First-principles data

[MACE-MPA-0+D3(BJ) (machine-learned potential)] ZrBi2PbO6 [R3]: shear modulus (Hill average) = 17.97 GPa, Young's modulus (Hill average) = 49.93 GPa, elastic constant C11 = 142.4 GPa, elastic constant C12 = 117.7 GPa, elastic constant C13 = 50.30 GPa, elastic constant C33 = 65.85 GPa
[SevenNet-l3i5 (machine-learned potential)] TaNbW5Mo [R3m]: shear modulus (Hill average) = 70.50 GPa, Young's modulus (Hill average) = 194.7 GPa, elastic constant C11 = 371.0 GPa, elastic constant C12 = 230.5 GPa, elastic constant C13 = 219.7 GPa, elastic constant C33 = 361.6 GPa
[SevenNet-0 (machine-learned potential)] CaSrNb2O6 [P4/mmm]: shear modulus (Hill average) = 62.39 GPa, Young's modulus (Hill average) = 167.6 GPa, elastic constant C11 = 331.6 GPa, elastic constant C12 = 101.3 GPa, elastic constant C13 = 101.3 GPa, elastic constant C33 = 336.1 GPa
[EAM (force field)] CuTi [P3m1]: shear modulus (Hill average) = 31.68 GPa, Young's modulus (Hill average) = 86.39 GPa, elastic constant C11 = 140.1 GPa, elastic constant C12 = 96.48 GPa, elastic constant C13 = 72.38 GPa, elastic constant C33 = 189.2 GPa; vs experiment: CuTi (amorphous): Young's modulus 96.7 GPa (293 K)